Calculated properties

formula & system & theory & remark & result \\
\hline
reaction Al(C2H5)(acac)* → Al(acac)* + C2H5* on Al/Ru-terminated RuAl(110) & acac: acetylacetonate & RPBE//rev-vdW-DF2 & this method puts whole depositions too far uphill & reaction energy with each species adsorbed separately -0.58 eV \\
bare GaP(110) surface & etch step (*P)2(*PF)GaF → the surface without it + GaF(g) (GaF leaving; once the site has reacted with 1 F2), periodic surface cell, 1.25 nm² in area & RPBE//r2SCAN+rVV10 & not checked against measurements & reaction energy to the separated products 1.86 eV; desorption energy of the volatile product 0.47 eV \\
the reaction SiH4* → SiH3* + H* on Si/Ti-terminated Ti5Si3(0001) & - & rev-vdW-DF2 & not checked against measurements; the program warned about an electronic state & reaction energy with each species adsorbed separately -1.04 eV \\
the reaction Si3H8* → SiH3SiH2* + SiH3* on Si-terminated CoSi2(111) precovered with 1.8 PF3 per nm² & 1.12 nm² cell & RPBE//rev-vdW-DF2 & not checked against measurements; an adsorbed state may be short-lived & reaction energy with each species adsorbed separately -1.04 eV \\
dissociation of adsorbed HCOOH to adsorbed CHOH and O on Rh(111) with 1.9 preadsorbed acetylacetonate ligands per nm² & 1.57 nm² cell, acac: acetylacetonate & r2SCAN+rVV10//rev-vdW-DF2 & not checked against measurements; the slab's lower magnetic state isn't used & reaction energy with each species adsorbed separately 0.12 eV \\
the reaction SiH2I2* → SiH2I* + I* on Si-terminated tetragonal WSi2(112) precovered with 14.5 Si per nm² & 1.24 nm² cell & optB88-vdW//rev-vdW-DF2 & not checked against measurements; the surface itself rearranges; the layer rearranges into a lower form than its reference; an adsorbed state may be short-lived; the search may have missed a lower arrangement of the layer & reaction energy with each species adsorbed separately -1.27 eV \\
reaction Hf(MeCp)(NH3)* → Hf(MeCp)(NH2)* + H* on Hf/N-terminated HfN(100) & - & r2SCAN+rVV10//rev-vdW-DF2 & this method puts whole depositions too far uphill & reaction energy with each species adsorbed separately -2.26 eV \\
the reaction ZrCp2* → Zr(Cp)* + (Cp)* on Al-terminated D023-ZrAl3(110) & - & RPBE//rev-vdW-DF2 & this method puts whole depositions too far uphill & reaction energy with each species adsorbed separately -0.78 eV \\
adsorbate-free GaN(11$\bar{2}$0) & reaction Mg(C5H5)2(g) → MgC5H5* + C5H5* (dissociative adsorption; MgC5H5 goes to the Ga atom and C5H5 to the N atom) at two top atoms that face each other across a trough (bare Ga and bare N), slab model with a 1.14 nm² lateral cell & r2SCAN+rVV10 & not checked against measurements; one fragment hasn't reached its own site & energy change on going from the separated reactants to the product -0.60 eV \\
Cl/Si(100)-(2×1) with Cl-Si-Si-Cl dimers & etch step (*O)(*Si)(*SiCl)SiCl + Cl(g) → (*Si)(*SiCl)SiCl2 + *O• (Cl• breaking the Si-O back bond, from the Si side; O inserted in one of its back bonds), simulation box with 1.18 nm² in-plane area & rev-vdW-DF2//r2SCAN+rVV10 & not checked against measurements; other bonds change too; without the halogen atom's spin-orbit coupling & E$_{rxn}$ (product minus isolated reactants) -1.18 eV \\
the reaction SiHCl3* → SiHCl2* + Cl* on Ni-terminated δ-Ni2Si(100) (axes b < a < c) precovered with 22.9 Ni per nm² & 1.05 nm² cell & r2SCAN+rVV10//rev-vdW-DF2 & not checked against measurements; may include the slab's own magnetism; an adsorbed state may be short-lived; it may split as it lands & reaction energy with each species adsorbed separately -2.45 eV \\
HfO$_2$ glass & reaction Hf-O + H2S → Hf-SH + H-O of one molecule with one Hf-O bond, one typical reaction site, bond length 2.28 Å, first shell of the attacked Hf: 8 O, of the leaving O: 4 Hf at 90°, 97° and 100° to the bond & r2SCAN on r2SCAN+rVV10 geometries & the same calculation in r2SCAN+rVV10 missed its lab check on reaction energies; a learned potential made the glass; other bonds change too; the search is unsure in glasses with a metal; the molecule falls apart with no barrier; includes a lasting rearrangement of the glass & energy change on reaction, starting from the free gas and the gas-free glass (negative when favoured) 4.87 eV \\
the reaction Al(CH3)F2* → AlF2* + CH3* on Pt(111) & - & r2SCAN+rVV10//rev-vdW-DF2 & this method puts whole depositions too far uphill; a bond is so stretched that an adsorbate may be little more than its pieces & reaction energy with each species adsorbed separately -0.32 eV \\
cleavage of CH$_3$C(CH)CH* into CH$_3$C(C)CH* and H* on the Al/Cu-terminated (101) surface of θ-phase CuAl$_2$ & - & optB88-vdW//rev-vdW-DF2 & not checked against measurements; the surface itself rearranges & reaction energy with each species adsorbed separately 0.19 eV \\
elementary step CH$_3$CCHC(CH$_2$)O* + * → CH$_2$C(O)CHC* + CH$_3$* on Al-terminated Ni$_2$Al$_3$(10$\bar{1}$1) & - & optB88-vdW//rev-vdW-DF2 & not checked against measurements & reaction energy with each species adsorbed separately -0.93 eV \\
CuCl(110) & ligand transfer Cl* + Hhfac → hfac* + HCl, which hands hfac to a top Cu atom (originally bonded to 3 Cl), 1.60 nm² cell & ωB97M-V//r2SCAN+rVV10 & not checked against measurements; the whole slab distorted, so it may not be the real surface & ΔE$_{rxn}$ (separated reactants → separated products, lowest-energy surface configuration found) 0.78 eV \\